r2SCAN gives Mg2Ni2H5 (No. 123) a real part ε1 of the complex permittivity for 633 nm light of -0.32 and an ε″(633 nm) of 13. r2SCAN predicts that La3Pt2Ga4 (C2/m) has a real part ε1 of the complex permittivity for 633 nm light of -2.6 and an ε″(633 nm) of 20. r2SCAN predicts that cubic perovskite CsEuF3 has a real part ε1 of the complex permittivity for 633 nm light of 3.3 and an ε″(633 nm) of 1.4. r2SCAN gives Ag2ZnGa8 (No. 12) a real part ε1 of the complex permittivity for 633 nm light of -20 and an ε″(633 nm) of 31. r2SCAN gives TbGa (No. 63) a real part ε1 of the complex permittivity for 633 nm light of 2.5 and an ε″(633 nm) of 15. r2SCAN predicts that MgPdAgGe (No. 216) has a real part ε1 of the complex permittivity for 633 nm light of 5.9 and an ε″(633 nm) of 15. r2SCAN predicts that ScRhIn (No. 189) has a real part ε1 of the complex permittivity for 633 nm light of 5.6 and an ε″(633 nm) of 17. r2SCAN gives V3CrFe2 (No. 123) a real part ε1 of the complex permittivity for 633 nm light of 8.5 and an ε″(633 nm) of 24. r2SCAN gives SrGa (No. 2) a real part ε1 of the complex permittivity for 633 nm light of -0.79 and an ε″(633 nm) of 19. r2SCAN predicts that Ta2Mo9 (No. 12) has a real part ε1 of the complex permittivity for 633 nm light of -1.4 and an ε″(633 nm) of 30. r2SCAN gives CaPd4Pt2 (No. 139) a real part ε1 of the complex permittivity for 633 nm light of -7.5 and an ε″(633 nm) of 16. r2SCAN predicts that MgAgAs (F-43m) has a real part ε1 of the complex permittivity for 633 nm light of 12 and an ε″(633 nm) of 12. r2SCAN predicts that Ti3Co4In (No. 123) has a real part ε1 of the complex permittivity for 633 nm light of 17 and an ε″(633 nm) of 29. r2SCAN predicts that Rh5AuZn6 (No. 71) has a real part ε1 of the complex permittivity for 633 nm light of -1.5 and an ε″(633 nm) of 18. r2SCAN predicts that Sc4CuAu3 (No. 166) has a real part ε1 of the complex permittivity for 633 nm light of -3.3 and an ε″(633 nm) of 6.0. r2SCAN predicts that Ni2Sn3 (No. 194) has a real part ε1 of the complex permittivity for 633 nm light of 0.80 and an ε″(633 nm) of 31. r2SCAN+rVV10 predicts that K3CeSn2Se6 (No. 12) has a real part ε1 of the complex permittivity for 633 nm light of 8.5 and an ε″(633 nm) of 2.1. r2SCAN predicts that LaMg9Al3 (No. 12) has a real part ε1 of the complex permittivity for 633 nm light of -24 and an ε″(633 nm) of 25. r2SCAN gives YNi4In8 (No. 139) a real part ε1 of the complex permittivity for 633 nm light of 4.5 and an ε″(633 nm) of 25. r2SCAN predicts that Ca4AgGa3 (Pmm2) has a real part ε1 of the complex permittivity for 633 nm light of -8.2 and an ε″(633 nm) of 14. r2SCAN predicts that MgZr2TiN (P4/mmm) has a real part ε1 of the complex permittivity for 633 nm light of 3.2 and an ε″(633 nm) of 18. r2SCAN predicts that PdCd2Ga (No. 194) has a real part ε1 of the complex permittivity for 633 nm light of -4.3 and an ε″(633 nm) of 30. r2SCAN gives LuCuIn (No. 189) a real part ε1 of the complex permittivity for 633 nm light of -4.0 and an ε″(633 nm) of 17. r2SCAN predicts that MgZrAl (P-62m) has a real part ε1 of the complex permittivity for 633 nm light of 3.1 and an ε″(633 nm) of 23.